First-principles data

PBE run on N3VZr2 (space group #164), Ti_{Zr} center (site 1 of 2), 25% Ti-doped finished: DOS within ~0.4 eV of EF = 0.574 states/eV per atom, total magnetization of the cell = 0.002 μB, maximum site-projected spin moment = 0.020 μB
PBEsol run on GeSiN2O (space group Cc) finished: enthalpy of formation = -1.2 eV/atom
PET-MAD-S 1.6 (machine-learned potential) run on BInNSb(11-20) (space group #160), 3.6 Å thick film finished: surface formation energy = 0.4 J/m²
LDA run on Ag3Cr3S2SeTe3 (space group #8) finished: volume = 20 A^3/atom
LDA run on PdPt3Si2 (space group #21) finished: DOS within ~0.4 eV of EF = 0.309 states/eV per atom
r2SCAN+D3(BJ) run on ordered Sb2S1.5Se1.5 (space group #31), nanosheet, 1-layer finished: average distance from each atom to its closest neighbor = 2.557 Å, distance between the outermost atomic planes = 6.891 Å, a-axis lattice constant = 3.871 Å, b-axis lattice constant = 9.372 Å
MACE-MPA-0 (machine-learned potential) run on ordered Ga0.5Al0.5Sb(010) (space group #8), 11.2 Å thick film finished: surface formation energy = 0.2 J/m²
PBEsol run on Al2AsInP2 (space group #156), Va_{P}^{0} center (next to 3 Al and 1 In), supercell size: 24 atoms, reference: pure elements (remark: doubtful) finished: defect formation enthalpy ΔHf = 3.2 eV